Calculated properties

| Formula | Space group | System | Functional | Remark | Result |
|---|---|---|---|---|---|
| Ga₄Rh₅Zn | P4/mmm | - | r2SCAN | metallic, and in good metals electrons carry most of the heat | bulk over shear modulus 2.30; longitudinal sound speed 5.58 km/s; transverse sound speed 2.93 km/s; mean sound speed 3.27 km/s; Debye temperature 410 K; minimum lattice thermal conductivity 1.1 W/(m K) |
| CoFe₂RuSb₈ | P2/m | 121Sb Mössbauer spectrum | r2SCAN | - | mean isomer shift against InSb -0.30 mm/s |
| La₂MnSi₂ | C2/m | - | r2SCAN | - | states at the Fermi level 0.097 per eV per atom |
| BaO₉Ti₄ | Pmmn | - | r2SCAN | - | distance to the next valence band 0.00 eV |